Calculated properties

PBE run on CrTe, (101̄0)-oriented film, about 10 Å thick, with selenium in place of the outermost tellurium finished: net magnetization = 1.9 Bohr magnetons per atom
r2SCAN run on gamma-CuI in F-43m, (110) surface, 6.3 Å film finished: surface formation energy = 0.1 J m-2